HSE06-D3(BJ)//r2SCAN+rVV10 gives the etch reaction NiCl2(s) + 2 THF(g) → NiCl2(THF)2(g) of periodic bulk crystal of NiCl2 (R-3m) (remark: only r2SCAN+rVV10 has a lab check's verdict) an overall reaction energy per atom removed of 0.69 eV. r2SCAN meta-GGA gives an O atom (bonded to 3 In and 1 Ga; 3.65 Å from the defect) at an O vacancy holding two H (charge +2; as one H on metal and a hydroxyl; the missing O was bonded to 3 In; nearest metals In at 2.1 Å, In at 2.5 Å, Zn at 2.8 Å, In at 2.9 Å and Zn at 3.4 Å) in amorphous In-Ga-Zn oxide (In:Ga:Zn = 4:2:3) (remark: such values missed their lab check; a learned potential made the glass) a quadrupole coupling C_Q of ¹⁷O of 1.30 MHz and a field-gradient asymmetry η of 0.69. r2SCAN+rVV10 predicts that RuO4 adsorbed on a-Si3N4 with 4.3 F/nm² and 4.3 NH/nm² (slab cell with a surface area of 1.16 nm²) (remark: not checked against measurements; one patch of a glass that a learned potential made; the slab has a lower form) has a molecular adsorption energy (negative if bound) of -0.58 eV. r2SCAN+rVV10 predicts that an antiparallel bilayer of PtS2 on H-MoTe2 in AbA AcB stacking (sites lettered from the bottom, anions in capitals, strained to a common lattice) (remark: not checked against measurements) has an energy relative to AbA BaC stacking of 89.32 meV per unit cell, an interlayer spacing between the facing atomic planes of 3.953 Å and an electrostatic potential step (vacuum above minus below) of -115.0 mV.